DFT results

HfTa4Si3 (I4/mcm) by r²SCAN+SOC => computed band gap 0.00 eV
Sr2ZrS2Te2 (I4/mmm) by SCAN0 => computed band gap 1.48 eV
ScTi2Zn6 (P6/mmm), (10-10) facet, 12.7-Å-thick slab by OFR2 => computed band gap 0.00 eV
Co2Cu5 (R-3m) by DFT-LDA => computed band gap 0.00 eV
LaY4Al2 (R-3m), (10-11) facet, 13.5-Å-thick slab by HSE12s => computed band gap 0.00 eV
Rh3NiAl6 (P3m1) by GGA-PBEsol => computed band gap 0.00 eV
Ag2Te3 (Immm), (010) facet, 13.0-Å-thick slab by HSE06 hybrid DFT => computed band gap 0.00 eV
Ta2WPt (Ama2) by TPSS => computed band gap 0.00 eV
MnPdGa2 (P4/mmm) by HSE12s => computed band gap 0.00 eV
AuCu3In (Imma), (001) surface, 19.1 Å film by HSE06 hybrid DFT => computed band gap 0.00 eV
ZnPSeS2 (C2/m), sheet, 1 layer by HISS+SOC => computed band gap 3.58 eV
AgRh3Pt5 (Fmm2) by MS-B86bl => computed band gap 0.00 eV